First-principles data

a 6-atom Fe cluster on monolayer MoSe2, lowest flat-lying form; r²SCAN+rVV10 (remark: the flat form isn't level); r_min(Fe-Fe) within the cluster 2.24 Å; distance to the nearest surface Se atom 2.37 Å; cluster net charge from Bader analysis 1.38 e; sum of the Hirshfeld spin moments of the cluster atoms 19.6 μ_B; adhesion energy from a single-point free-cluster reference at the supported geometry (positive if bound) 3.91 eV